First-principles data

tetragonal CoNiSi4 (101) [P4/mmm], d_slab = 12.3 Å by PW91 → density of states within about 0.2 eV of the Fermi energy 0.261 states/eV per atom
MnP-type NiSi [Pnma], (001) surface, 5.6 Å film by LDA (remark: doubtful: it includes the strain energy of another functional's geometry) → surface energy γ 2.3 J/m²